Calculated properties

Formula, Space group, Theory, Surface energy σ [J/m²]
LaCu3 (10-11) surface, R-3m, r2SCAN+rVV10, 1.30